1. chalcopyrite MgGeAs₂, biaxially strained by +2.4% in the (100) plane: GLLB-SC theoretical bandgap energy 1.45 eV